1. Pb3O4 (No. 55), Bi substituting for Pb (BiPb) (site 1 of 2), 1 out of 12: SOGGA (remark: doubtful: the moment doesn't fit the electron count, so bands are partly filled on this k-mesh) total magnetization of the cell 0.776 μB, maximum atom-resolved spin moment 0.127 μB
2. ilmenite-type CuVO3 (R-3), Sb substituting for Cu, 1 in 8: DFT-HSE06 total magnetization of the cell 2 μB, maximum atom-resolved spin moment 1.139 μB
3. stannite Cu2CdSnSe4 (I-42m), Mn substituting for Sn, 1 in 4: DFT-PBEsol total magnetization of the cell 2.976 μB, maximum atom-resolved spin moment 3.496 μB
4. InN (No. 216), Cr substituting for In (CrIn), 1 out of 16: DFT-PBEsol (remark: doubtful: the moment doesn't fit the electron count, so bands are partly filled on this k-mesh) total magnetization of the cell 2.037 μB, maximum atom-resolved spin moment 1.592 μB